tetragonal Ge1 Mg1 Se4 Zn1 [I-4], start: r²SCAN
functional: GW (G₀W₀@r2SCAN)
calculated energy gap: 3.39 eV

rhombohedral Bi1 Er1 Li2 Te4 [R-3m]
functional: optB86b-vdW
calculated density: 6.59 g/cm³

KBa2LaS4 [Cmmm], start: HSE06
functional: GW (G₀W₀@HSE06)
calculated energy gap: 4.13 eV

Na4CoO4 [Cmcm]
functional: r²SCAN
maximum local magnetic moment: 2.99 Bohr magnetons
μ0M: 0.00 T
E(lowest non-FM order) − E(FM): -18.9 meV per magnetic atom

CaTiMoO5 [Pmn21]
functional: r²SCAN
formation enthalpy: -2.76 eV atom⁻¹

CoMn2F6 [P-31m]
functional: r²SCAN
formation enthalpy: -2.62 eV atom⁻¹

cubic F6 Ni3 O6 Sb4 [I-43m]
functional: r²SCAN
conduction band edge spin splitting: 0.00 eV

rhombohedral K1 Na2 Sb3 Zn3 [R32]
functional: HSEsol
volume per atom: 28.4 A^3/atom